DFT results

| formula | symmetry | system | method | remark | result |
|---|---|---|---|---|---|
| clean Mo(110) surface | - | reaction Mo(NtBu)2(NMe2)2 → Mo(NtBu)(NMe2)2* + NtBu* (Mo(NtBu)2(NMe2)2 = bis(tert-butylimido)bis(dimethylamido)molybdenum) at a full inhibitor layer of butanal (bound by butanal → C4H7O* + ½ H2; 5.9 per nm²), 1.54 nm² of surface per supercell | rev-vdW-DF2//r2SCAN+rVV10 | not checked against measurements; a structure isn't fully relaxed; a surface atom is drawn up, over an unknown barrier; from a constrained structure, not a true saddle; its electronic state is in doubt; the inhibitors move aside, over an unknown barrier | ΔE‡ relative to the separated reactants 5.79 eV; transition-state energy relative to the adsorbed state 6.39 eV; change in transition-state energy due to the inhibitor (inhibited − uninhibited, most favorable site on each) 9.99 eV |
| gaseous CH2FCH2F | - | name: 1,2-difluoroethane | ωB97M-V//ωB97X-D3(BJ) | not checked against measurements; the ion is at best metastable; a dipole-bound anion wouldn't show in this basis | adiabatic electron affinity (AEA) with the anion as a loose complex of fragments -0.74 eV |
| bare cubic TaN(100), distorted | - | reaction H2 → H* + H* (on the surface's metal atoms), 1.54 nm² of surface per supercell | r2SCAN+rVV10 | a structure isn't fully relaxed; the ideal slab's distortion is peculiar to this cell | transition-state distance of the cleaved H-H bond 1.07 Å; lower limit of the transition-state imaginary frequency 758 cm^-1; ZPE correction to the transition-state energy, relative to the separated reactants 0.04 eV |
| amorphous WO3, OH coverage 4.1 nm⁻² (native WOx model) | - | reaction O-H* + MoO2Cl2 → O-MoO2Cl* + HCl, A = 1.46 nm², P = 10 Pa | transition-state theory on r2SCAN+rVV10 | this method missed its lab check on sticking probabilities; a lower path may exist; one patch of a glass that a learned potential made; other bonds change too | common logarithm of the net per-site reaction rate in s⁻¹ at 150 °C, competition from other reactions ignored 2.6; common logarithm of the net per-site reaction rate in s⁻¹ at 250 °C, competition from other reactions ignored 1.9; common logarithm of the net per-site reaction rate in s⁻¹ at 350 °C, competition from other reactions ignored 1.5; common logarithm of the net per-site reaction rate in s⁻¹ at 450 °C, competition from other reactions ignored 1.2 |
| interstitial N2 molecule in amorphous In-Ga-Zn oxide (In:Ga:Zn = 5:1:6) | - | void-adjacent site where it sits as molecular N2 in charge state 0, one N bonded to Zn at 2.43 Å and the other to no metal, EF at the CBM, relative to N2 gas | DD-PBE0 | a learned potential made the glass; not checked against measurements; without dispersion; one site in one model | energy of formation for charge state 0 0.89 eV |
| B-Ta2O5 | C2/c | Ga on Ta's site | HSE06 | - | shortest Ga–O bond length, q = 0 1.84 Å; off-center distance of the Ga dopant, charge state 0 0.24 Å; shortest Ga–O bond length, q = -1 1.92 Å; off-center distance of the Ga dopant, charge state -1 0.17 Å; shortest Ga–O bond length, q = -2 1.88 Å; off-center distance of the Ga dopant, charge state -2 0.08 Å |
| molybdenum boron carbide | #63 | relaxed using the r2SCAN functional, c the shortest axis and b the longest | PBEsol + Boltzmann transport with a constant mean free path | the same calculation in r2SCAN missed its lab check; the lattice has imaginary phonons at 295 K in one or more functionals; so anisotropic that a polycrystal's value can lie far from the mean | weak-field ordinary Hall coefficient at 295 K with the magnetic field along the a axis -1.55 ×10⁻¹⁰ m³/C; 295 K ordinary Hall coeff. (low field, B along b, − for electrons, + for holes) -1.68 ×10⁻¹⁰ m³/C; low-field ordinary Hall coefficient RH at 295 K for B ∥ c -2.70 ×10⁻¹⁰ m³/C; ordinary Hall effect (OHE) coefficient averaged over orientations at 295 K (weak field, negative for electrons) -1.98 ×10⁻¹⁰ m³/C |
| gaseous CCl2I2 | - | name: dichlorodiiodomethane | ωB97M-V//ωB97X-D3(BJ) | - | positive-ion energy change on relaxing from the neutral's geometry (ion undergoes rearrangement) -0.33 eV; energy change on structural relaxation of the anion after vertical electron attachment -0.81 eV |
| an extra Na atom in amorphous SiO2 of low density | - | charge 0, mean over cells' lowest sites | r²SCAN | this method missed its lab check; the glass is a bond-switching model; charge or spin leaves the guest in some cells | shortest Na–X distance (X = any atom) 2.45 Å |
| isolated neutral F–La atom pair | - | lowest-lying state found, central collision (b = 0), energy in the centre-of-mass frame | scalar-relativistic r2SCAN | not checked against measurements; r2SCAN's free La atom has a configuration that isn't the lowest in CCSD(T) | distance of closest approach r0 at E = 1 eV 1.455 Å; distance of closest approach r0 at E = 3 eV 1.410 Å; distance of closest approach r0 at E = 10 eV 1.300 Å; distance of closest approach r0 at E = 30 eV 1.138 Å; distance of closest approach r0 at E = 100 eV 0.927 Å; distance of closest approach r0 at E = 300 eV 0.721 Å |
| SiGe (space group F-43m) doped with 7.3×10²⁰ cm⁻³ Tl occupying 3.12% of the Si sublattice | - | ordered alloy, neutral dopants in a periodic supercell, undoped r2SCAN lattice parameters, without SOC | r²SCAN | not checked against measurements | depth of EF below the valence-band edge for rigid undoped-host bands with the same hole count 0.296 eV; DOS at the Fermi level in the rigid-band approximation (undoped host, same hole density) 4e+21 per eV per cm³ |
| NiSi | Pnma | MnP-type structure, axes b < a < c, in shear on (010) along [100], other stresses relaxed | GGA-PBEsol | the same calculation in r2SCAN missed its lab check; not well converged with the k-mesh, so an early peak may not be real | ideal shear strength (ISS) taken as the first peak in true stress 15.1 GPa |
| gaseous Mo(C2H4)(CO)2 | - | name: dicarbonyl(ethylene)molybdenum | binary-encounter-Bethe (BEB) theory on Hartree-Fock orbitals with an ωB97M-V threshold | not checked against measurements; Hartree-Fock's electronic state may differ from DFT's | maximum total ionisation cross section by electron impact 17.0 Å²; energy of the electron-impact ionisation cross-section maximum 77 eV |
| gas-phase reaction SiH3N(C(CH3)(NCH3))(CH3) → HMe-amd + SiH2 | - | HMe-amd: N,N'-dimethylacetamidine | RPBE//PBE0-D3(BJ) | not checked against measurements | ΔH_rxn at 298 K 239.8 kJ mol⁻¹ |
| amorphous InGaZnO4 (cooled at 3 K/ps) | - | O atom (bonded to 1 In, 1 Ga and 1 Zn; 2.96 Å from the defect) at an O vacancy holding two H (charge +2; as one H on metal and a hydroxyl; the missing O was bonded to 1 In, 1 Ga and 1 Zn; nearest metals In at 2.0 Å, Ga at 2.0 Å, Zn at 2.5 Å, Zn at 2.9 Å and Ga at 2.9 Å) | HSE06 on r2SCAN geometries | such values missed their lab check; a learned potential made the glass | nuclear quadrupole coupling constant C_Q of ¹⁷O 5.73 MHz |
| Ti5Si3 | P63/mcm | Cu migration by the vacancy mechanism, on Ti's site, paired with a vacancy of Ti | RPBE on r2SCAN geometries | not checked against measurements; activation energies built on it missed their lab check | diffusion barrier along [001] 2.31 eV; upper bound on the 3D migration barrier 2.45 eV; peak energy of the highest impurity–vacancy exchange step, measured from the most strongly bound impurity–vacancy pair 1.18 eV |
| reaction RhCl(PF3)2(g) → Rh(s) + 2 PF3(g) + 1/2 Cl2(g) | - | - | CCSD(T) with measured sublimation enthalpies | - | 298 K reaction enthalpy 0.67 eV |
| the aqueous cleavage of the Si-C bond of Si(CH2SiH3)F2-CH2SiH3 (a cluster model of SiC or SiCO) by HF | - | 3 further explicit waters, etchant at 1 mol/L, associative path | LC-ωPBE-D3(BJ)/SMD//B3LYP-D4 | this method missed its lab check | Gibbs free energy barrier at 25 °C (largest rise from the reactants or any preceding minimum) 158.2 kJ mol⁻¹; log10(k_Eyring/s⁻¹) per bond at 25 °C with 1 mol/L etchant -14.9 |
| monoclinic HfO2 | P21/c | Br on O's site, on the O site with 3 Hf neighbours at a mean 2.08 Å, net spin 1 μB at charge 0 and 0 μB at charge -1 | DD-r2SCAN + one-dimensional multiphonon theory with HSE06 coupling | near or past the s-wave limit, so it only shows fast capture; such values missed their lab check badly, and real capture can be far faster | electron capture cross section by direct multiphonon emission at 300 K for the defect in charge state 0 7.5e-14 cm² |
| diffusion of the Si vacancy along the coincidence interface of Si-terminated CoSi2(111) with Si-terminated 3C-SiC(111) | - | lattices matched 9:13 by surface cells, in-plane rotation 13.9°, SiC lattice strained to fit by 1.5% and 1.5% | r²SCAN | this method missed its lab check; an idealized interface | migration energy barrier in the [-101] direction 1.55 eV; migration energy barrier in the [1-21] direction 1.55 eV; minimum migration barrier over directions, relative to the bulk value -0.36 eV; migration barrier in the easiest direction minus the bulk's, plus the segregation energy -1.18 eV |
| silicon dangling bond with two Si neighbors and one O neighbor, near the interface between Si(001) and Al2O3 | - | 0.6 Å into the Si from interface 1, the upper (001) face of Si against Al2O3, total charge 0, reaction: Si• + H2O → Si-OH + H | HSE06 | one path at one site in one model; the released atom ends up bonded, not free; an end point may not be fully relaxed; the path dips below its start; not checked against measurements | reaction energy, ΔE -0.46 eV |
| wurtzite AlN co-doped with Mg (4.17% of cation sites) and Si (4.17% of cation sites) | - | fully relaxed Al44Mg2Si2N48 supercell, one special quasi-random structure | r²SCAN | the same calculation in r2SCAN+rVV10 missed its lab check | electromechanical coupling coefficient k_t² 6.4 % |
| aqueous dissociation ([Ce(C2H4NO2)(H2O)7]^2+ = [Ce(C2H4NO2)(OH)(H2O)5]^+ + H2O + H^+) | - | ligand, in any protonation state: glycinate | r2SCAN-D4/SMD//B3LYP-D4 with 12 explicit outer waters | the same calculation in ωB97M-V/SMD missed its lab check; the method's mean absolute error on like measurements is 2.6 log units; Ce's f orbital was held fixed, which can move it by several kJ/mol | pKa value at 25 °C 11.5 |
| gaseous CoMe⁺ | - | quartet, cation of: methylcobalt | ωB97X-D3(BJ) | - | energy of zero-point vibrations 0.937 eV; harmonic frequency of the softest vibrational mode 545 cm^-1; highest harmonic vibrational frequency 3168 cm^-1 |